According to RPBE, atomic Cl adsorbed on clean Al(111) (coverage 0.91 per nm²) (remark: the same calculation in r2SCAN+rVV10 missed its lab check) has an adsorption energy (negative if bound) of -3.30 eV and an adsorption energy (against half a free Cl2 molecule) of -2.01 eV.
At the rev-vdW-DF2 level, SiH3OH adsorbed on the Mo (110) facet (remark: this method missed its lab check; some starts fell apart, so it may be short-lived) shows an adsorption energy (negative if bound) of -2.58 eV and a formation energy (against H2O(g), SiH4(g) and H2(g)) of -3.22 eV.
At the r2SCAN+rVV10 level, SO2 on the Ru(0001) surface covered by one monolayer of H occupying fcc threefold hollows (coverage 0.99 per nm², intact) (remark: not checked against measurements; a bond of the surface opens) shows an adsorption energy (negative if bound) of -0.84 eV.
At the ωB97M-V//r2SCAN+rVV10 level, InCl3 bound to hydroxylated α-Al2O3(0001), areal density of bridging OH 15.3/nm² (coverage 0.73 per nm², intact) (remark: not checked against measurements; counts from the monomer, though the vapour can be largely dimers) shows an adsorption energy (negative if bound) of -2.46 eV.